GaSb [F-43m], in shear on (111) along [11-2], other stresses relaxed; DFT-r2SCAN; shortest interatomic distance d(Ga–Sb) at the highest stress for pairs that were neighbours before straining 2.64 Å; maximum Ga–Sb bond length at peak stress (bonds as defined in the unstrained crystal) 2.72 Å